Computed values

tetragonal TaWMoSi6 (I4mm), (110) surface, 4.5 Å film by r2SCAN => E_vac − EF 4.44 eV
tetragonal LaCu2 (I41/amd), (100) surface, 11.9 Å film by r2SCAN => E_vac − EF 3.15 eV
tetragonal HfPdCu (I4mm), (110) surface, 11.9 Å film by BEEF-vdW => E_vac − EF 4.47 eV
Hf3Pt2PdZnIn2, (010) film, about 13 Å thick ({10-10} on the underlying hexagonal axes) by PBEsol => E_vac − EF 4.33 eV